DFT results

B2GP-PLYP-D3(BJ)//ωB97X-D3(BJ) predicts that the gas-phase dissociative electron attachment e⁻ + PdCpF → PdCp + F⁻ (remark: not checked against measurements; a ground state's spin is unsure; a structure keeps a stray imaginary mode) has a reaction threshold energy from thermochemistry at 0 K of 0.35 eV.
PBEsol ΔSCF on HSE06 geometries gives a Si atom (bonded to 2 N at 1.80 to 1.98 Å and 1 Si at 2.34 Å; 1.4 Å from the defect's centre; 4.2 Å into the amorphous Si3N4 from the interface at the Ga face (0001) of GaN) at an N vacancy (charge -1; 5.1 Å into the amorphous Si3N4 from the interface at the Ga face (0001) of GaN) in a stack of Si3N4 on the polar planes of GaN (remark: atoms' shifts narrowly missed their lab check; one small model of the interface; includes a wider rearrangement of the stack; the frozen core made Si's shifts 12% too large in test molecules; not converged with the cell's size) a Si 2p binding energy shift with respect to the same atom without the defect of -2.69 eV and a Si 2p chemical shift due to initial-state effects, relative to the same atom in the defect-free system of -2.23 eV.
scalar-relativistic ωB97M-V gives the isolated neutral N–V diatomic system (lowest state identified, spin-unrestricted SCF) (remark: unlike r2SCAN's) a net number of unpaired electrons at 0.45 Å of 0.00.
DFT (r2SCAN) gives the silicon interstitial (Si_i) in rutile GeO2 (#136) a nearest-neighbour Si–O distance, charge state +4 of 1.60 Å and a nearest-neighbour Si–O distance, charge state +2 of 1.65 Å.
r2SCAN on HSE06 geometries gives a missing aluminum atom (VAl) in theta-Al2O3 (net charge +2, electron spin 3/2, host Al site with 4 bonds to O averaging 1.77 Å, symmetry close to C1) (remark: a lower, rearranged state exists; the state is in doubt; the ground state is unsure) a total spin population on the Al atoms of -0.04 electrons and a total spin population on the O atoms of 3.04 electrons.
B3LYP-D4/C-PCM predicts that the first transition state in the aqueous cleavage of the B-N bond of B(OH)2-NHSiH3 (a cluster model of SiBN) by water (helped by H3PO4) (3 further explicit waters, etchant at 1 mol/L, associative path; at this point: B-O forms) has a d(B–N) for the bond to the leaving group of 1.557 Å, an imaginary-mode frequency νi (magnitude) of 172 cm⁻¹, a forming B–O bond distance of 2.043 Å and an angle θ between the incipient bond and the bond to the leaving group (LG) of 95 °.
B2GP-PLYP-D3(BJ)//ωB97X-D3(BJ) predicts that the gas-phase dissociative electron attachment e⁻ + SiH3(NEtMe) → SiH3 + NEtMe⁻ (remark: not checked against measurements) has a reaction threshold energy from thermochemistry at 0 K of 3.19 eV.
r2SCAN-D4//ωB97X-D3(BJ) predicts that the gas-phase dissociation FeCp(CO) → Fe(CO) + Cp (remark: not checked against measurements; a ground state's spin is unsure) has a 0 K bond dissociation energy of 4.03 eV.
DFT (r2SCAN) gives an O vacancy (charge +1; the missing O was bonded to 4 Ga; nearest metals Ga at 1.7 Å, Ga at 2.1 Å, Ga at 2.2 Å, Ga at 2.3 Å and Ga at 3.3 Å) in Ga2O3 (amorphous) (remark: not checked against measurements; a learned potential made the glass; this form is never the stable one in HSE06) a standard deviation of the full EPR spectrum due to In, Ga and H hyperfine splittings of 109.5 mT, an rms EPR linewidth ΔB_rms (whole pattern, In, Ga and H hyperfine structure, top-contributing nucleus left out) of 8.7 mT and a fractional spin participation ratio in a supercell of approximately 180 atoms of 0.031.
DFT (r2SCAN) gives an H atom (neighbours Zn at 1.82 Å (which has 3 O), Ga at 1.85 Å (4 O), In at 2.05 Å (5 O); nearest O at 2.44 and 2.51 Å) at an O vacancy holding one H (charge 0; as H on metal; the missing O was bonded to 1 In, 1 Ga and 2 Zn; nearest metals Zn at 1.7 Å, Zn at 1.9 Å, Ga at 2.2 Å, In at 2.3 Å and Zn at 2.8 Å) in amorphous mixed oxide of indium, gallium and zinc in the atomic proportions 1:3:6 (remark: not checked against measurements; a learned potential made the glass; it may ionize in a larger cell; this form is never the stable one in HSE06) a ¹H isotropic hyperfine parameter a of 115 MHz, a smallest-magnitude principal value of the ¹H hyperfine tensor of 106 MHz, a ¹H hyperfine coupling tensor principal component (intermediate in magnitude) of 110 MHz and a ¹H HFCC (largest-magnitude principal component) of 128 MHz.
transition-state theory on rev-vdW-DF2//r2SCAN+rVV10 gives AlCl3 adsorbed on bare W(110) surface (simulation cell cross-section 1.13 nm²) (remark: this method missed its lab check on desorption) an activation energy for molecular desorption from the Arrhenius equation at 250 °C of 2.32 eV, a log10[k_des,mol (s⁻¹)] at 150 °C of -11.2, a log10[k_des,mol (s⁻¹)] at 250 °C of -5.9, a log10[k_des,mol (s⁻¹)] at 350 °C of -2.3 and a log10[k_des,mol (s⁻¹)] at 450 °C of 0.2.
r2SCAN+rVV10 gives SiH2(NEt2)2 adsorbed on Si(111), with one CH3 on each top Si atom (coverage 0.65 per nm², intact) a Bader charge on the adsorbate (net, positive for electron loss) of -0.01 e and an adsorption-induced vacuum level shift of 0.23 eV.
ωB97X-D3(BJ) gives gaseous CF2BrCF2Br⁻ (doublet, anion of: 1,2-dibromotetrafluoroethane) a vibrational zero-point energy of 0.599 eV, a minimum harmonic frequency ω_min of 46 cm⁻¹ and a harmonic wavenumber of the highest-frequency mode of 1366 cm⁻¹.
DFT (r2SCAN) gives a Ga atom (with a share of the trapped electrons; neighbours O at 1.85, 1.86 and 1.87 Å; nearest metal In at 2.48 Å; 4.38 Å from the defect) at interstitial H (charge -1; as a hydroxyl; nearest metals Ga at 2.3 Å, Ga at 2.4 Å, In at 2.6 Å, Ga at 2.8 Å and Ga at 3.0 Å) in amorphous In-Ga oxide (In:Ga = 1:5) (remark: a learned potential made the glass; metals trap two of the electrons, and in HSE06 such forms are almost never as stable as charge +1) a number of s electrons gained within the atom's sphere on introducing the defect of 0.10.
HSE06 on r2SCAN geometries predicts that an In atom (bonded to 6 O; 2.94 Å from the defect) at interstitial H (charge +1; as a hydroxyl; nearest metals Ga at 2.4 Å, In at 2.6 Å, In at 2.9 Å, In at 2.9 Å and In at 3.1 Å) in amorphous In-Ga-Zn oxide (In:Ga:Zn = 3:2:1) (remark: such values missed their lab check, which had only other elements; a learned potential made the glass; includes a lasting rearrangement of the glass) has an indium-115 quadrupolar coupling C_Q of 201 MHz.
r2SCAN on r2SCAN+rVV10 geometries gives a free-standing rock-salt (Fm-3m) MgO(110) slab with 10 cation layers (2×2 in-plane cell, uptake of 5 H2O per face per 50 Å²) (remark: not checked against measurements) an energy relative to the bulk rock salt (Fm-3m) phase and free H2O at 0 K of -102.7 meV per cation.
rev-vdW-DF2 predicts that tBuOH adsorbed on bare C54-TiSi2(001) (not dissociated, surface concentration 0.64E14 cm-2) (remark: the thin slab distorts; the surface is metastable, as it has a lower form) has a length of the shortest adsorbate-to-surface O-Ti bond of 2.16 Å.
DD-RSH-CAM gives lanthanum at a substitutional site (LaC) in diamond (C) a nearest-neighbour La–C distance, charge state -1 of 2.03 Å and an off-center displacement of La (charge state -1) of 0.05 Å.
rev-vdW-DF2 predicts that the reaction Al(N(CH3)2)(CH3)* → Al(N(CH3)2)* + CH3* on Mo(110) has a stretched Al-C bond length in the TS geometry (bond breaking) of 2.40 Å, an abs(ν_imag) at the TS, rigid slab of 145 cm⁻¹, a net charge on the adsorbate at the saddle point (Bader partitioning) of -0.17 e and a ZPVE correction to the forward barrier height of -0.02 eV.
ωB97M-V//ωB97X-D3(BJ) gives IF2⁻ formation by electron attachment to gas-phase IF3 with loss of a neutral fluorine atom (remark: not checked against measurements) a reaction threshold energy from thermochemistry at 0 K of -1.06 eV.
HSE06 on r2SCAN geometries gives an O atom (bonded to 2 Ga and 1 Zn at 1.82 to 2.00 Å) in amorphous InGaZnO4 of low density (4.75 g/cm³) (defect-free, quenched sample 8) (remark: such values missed their lab check; a learned potential made the glass) a ¹⁷O quadrupolar coupling constant C_Q of 5.12 MHz.
rev-vdW-DF2 gives CHCNH* dissociation into CNH* and CH* on Rh(111) (remark: not checked against measurements) an energy of reaction with all species adsorbed separately of -0.51 eV.
rev-vdW-DF2 predicts that the reaction CO2* → CO* + O* on Ru(10-15) precovered with 8.9 O per nm² (1.35 nm² cell) (remark: the barrier may be too high, as the path starts above the reactants' lowest state; the layer rearranges into a higher form than its reference, and a lower one may exist; the search may have missed a lower arrangement of the layer) has a stretched C-O bond length in the TS geometry (bond breaking) of 1.60 Å, an abs(ν_imag) at the TS, rigid slab of 323 cm⁻¹, a net charge on the adsorbate at the saddle point (Bader partitioning) of -0.80 e and a ZPVE correction to the forward barrier height of -0.07 eV.
rev-vdW-DF2 predicts that an overlayer of CH3C on Si-terminated HfSi(210) (b < c < a setting) (cell cross-section 1.07 nm^2) has a Φ at 11.2 adsorbates per nm² of 3.49 eV and an average QTAIM (Bader) charge per adsorbate at 11.2 nm⁻² of -1.45 e.